{"compound": "Cr (100)/LiBr (100) interface", "method": "r²SCAN+rVV10", "remark": "this method failed a lab check: work of separation", "work of interfacial separation [J m-2]": 0.472}
{"compound": "ZrSe3 on PdS2", "method": "r²SCAN+rVV10 with HSE06 band edges", "electron barrier from PdS2 into ZrSe3 [eV]": -0.619}
{"compound": "Pd (111)/CuAlTe2 (110) interface", "method": "r²SCAN+rVV10", "smallest cross-interface atomic separation [Å]": 2.34, "dipole-induced potential shift at the interface [eV]": 0.762}
{"compound": "Fm-3m TiN(100) on Pm-3m Ca3PN(100)", "method": "r²SCAN+rVV10 with HSE06 band edges", "remark": "this method failed a lab check: a barrier's change between two metals on one substrate", "Ec − EF at the interface [eV]": 0.613, "EF − Ev at the interface [eV]": 1.01}
{"compound": "TaAs2 (20-1)/orthorhombic BaTiO3 (010) interface", "method": "r²SCAN+rVV10", "remark": "this method failed a lab check: work of separation", "work of interfacial separation [J m-2]": 0.998}
{"compound": "P4/mmm MnPt(110) on Pnma YCuS2(101)", "method": "r²SCAN+rVV10 with HSE06 band edges", "remark": "this method failed a lab check: a barrier's change between two metals on one substrate", "Ec − EF at the interface [eV]": 1.09, "EF − Ev at the interface [eV]": 1.56}
{"compound": "In0.75Ga0.25As/In0.5Ga0.5As0.8125P0.1875 heterojunction, (001) orientation, at the in-plane lattice constant of In0.5Al0.5As", "method": "HSE06 + SOC", "electron barrier from In0.75Ga0.25As into In0.5Ga0.5As0.8125P0.1875 [eV]": 0.239, "hole barrier from In0.75Ga0.25As into In0.5Ga0.5As0.8125P0.1875 [eV]": 0.118, "theoretical band gap of In0.75Ga0.25As [eV]": 0.450, "theoretical band gap of In0.5Ga0.5As0.8125P0.1875 [eV]": 0.808}
{"compound": "Li2Te (111)/AlP (110) stack", "method": "r²SCAN+rVV10 with HSE06 band edges", "hole barrier from Li2Te into AlP [eV]": 0.0889, "electron barrier from AlP into Li2Te [eV]": 0.743}